Relaxed structures from a DFT study of these cases:
- perovskite KTaO3 with 6 Nb for Ta in 8 formula units; one quasi-random cell, stress-free
- perovskite KNbO3; stress-free

They can include metastable forms, forms that only their symmetry keeps from distorting, and reference structures, such as a clean host or a free molecule. Many lattices were held, and may come from another functional. Learned potentials proposed many of the starting structures, and made any amorphous part.

A crystal, started in the perovskite structure (K4Nb3TaO12), loosely relaxed in PBEsol with the lattice free:
{"group": "Pc", "cell": {"a": 8.015, "b": 7.952, "c": 8.025, "beta": 90.11}, "sites": [["K", "2a", 0.4996, 0.2505, 0.5044], ["K", "2a", 0.4996, 0.2499, 0.0045], ["K", "2a", 0.9999, 0.2494, 0.0046], ["K", "2a", 0.9999, 0.2501, 0.5047], ["Nb", "2a", 0.2434, 0.0055, 0.2607], ["Nb", "2a", 0.2461, 0.4946, 0.7615], ["Nb", "2a", 0.7433, 0, 0.2615], ["O", "2a", 0.0068, 0.4991, 0.248], ["O", "2a", 0.0077, 0.0009, 0.7472], ["O", "2a", 0.2556, 0.4998, 0.9961], ["O", "2a", 0.2567, 0.0002, 0.4958], ["O", "2a", 0.2572, 0.2511, 0.7459], ["O", "2a", 0.2573, 0.249, 0.2459], ["O", "2a", 0.5068, 0.499, 0.248], ["O", "2a", 0.5077, 0.0011, 0.7473], ["O", "2a", 0.7561, 0.5, 0.9979], ["O", "2a", 0.7565, 0, 0.9964], ["O", "2a", 0.7576, 0.2494, 0.2472], ["O", "2a", 0.7576, 0.2505, 0.7472], ["Ta", "2a", 0.7466, 0.5, 0.7548]]}

A crystal, started in the perovskite structure (K4Nb3TaO12), relaxed in PBEsol with the lattice free:
{"group": "Cm", "cell": {"a": 11.309, "b": 11.296, "c": 4.005, "beta": 90.11}, "sites": [["K", "2a", 0.0019, 0.5, 0.9962], ["K", "2a", 0.002, 0, 0.9956], ["K", "4b", 0.2523, 0.2502, 0.9959], ["Nb", "2a", 0.258, 0.5, 0.4844], ["Nb", "4b", 0.0063, 0.2517, 0.4826], ["O", "2a", 0.2459, 0.5, 0.0115], ["O", "2a", 0.2468, 0, 0.0076], ["O", "4b", 0.1209, 0.3746, 0.5101], ["O", "4b", 0.1214, 0.1248, 0.5081], ["O", "4b", 0.3709, 0.3754, 0.5102], ["O", "4b", 0.3714, 0.1252, 0.5082], ["O", "4b", 0.4966, 0.2506, 0.0107], ["Ta", "2a", 0.2543, 0, 0.4967]]}

A crystal, started in the perovskite structure (K4Nb3TaO12), relaxed in r2SCAN+rVV10 with the lattice free:
{"group": "Cm", "cell": {"a": 11.311, "b": 11.297, "c": 4.004, "beta": 90.12}, "sites": [["K", "2a", 0.0015, 0.5, 0.9967], ["K", "2a", 0.002, 0, 0.9961], ["K", "4b", 0.2522, 0.25, 0.9964], ["Nb", "2a", 0.2582, 0.5, 0.484], ["Nb", "4b", 0.0065, 0.2517, 0.4822], ["O", "2a", 0.2459, 0.5, 0.0118], ["O", "2a", 0.2469, 0, 0.0074], ["O", "4b", 0.1208, 0.3745, 0.5101], ["O", "4b", 0.1215, 0.1248, 0.5078], ["O", "4b", 0.3709, 0.3755, 0.5102], ["O", "4b", 0.3713, 0.125, 0.5078], ["O", "4b", 0.4967, 0.2507, 0.0109], ["Ta", "2a", 0.2544, 0, 0.497]]}

A crystal, started in the perovskite structure (8 K, 6 Nb, 24 O and 2 Ta atoms), relaxed in LDA with the lattice free:
40
Lattice="7.9139 -0.0019 0.0026 -0.0019 7.9201 -0.0024 0.0025 -0.0023 7.9345" pbc="T T T"
O 2.004 1.957 0.034
O 5.961 1.967 0.031
O 1.991 5.917 0.028
O 5.95 5.925 0.024
Nb 1.936 2.032 1.936
Nb 5.893 2.005 1.93
Nb 1.963 5.993 1.928
O 0.021 1.96 2.022
O 3.978 1.959 2.023
O 2 3.941 2.021
O 5.957 3.946 2.014
O 0.015 5.92 2.012
O 3.97 5.919 2.013
Ta 5.922 5.964 1.978
O 1.999 7.902 2.019
O 5.956 7.908 2.013
K 3.948 0.017 3.956
K 7.907 0.018 3.957
O 2.005 1.956 4.001
O 5.962 1.966 3.999
K 3.944 3.974 3.954
K 7.907 3.973 3.955
O 1.992 5.916 3.996
O 5.951 5.924 3.991
Nb 1.937 2.031 5.903
Nb 5.894 2.004 5.898
Nb 1.965 5.991 5.895
Ta 5.923 5.963 5.946
O 0.023 1.959 5.989
O 3.979 1.958 5.99
O 2.001 3.94 5.988
O 5.958 3.945 5.981
O 0.016 5.918 5.979
O 3.971 5.917 5.98
O 2 7.901 5.987
O 5.958 7.906 5.98
K 3.95 0.016 7.923
K 7.909 0.017 7.924
K 3.945 3.973 7.921
K 7.908 3.972 7.922
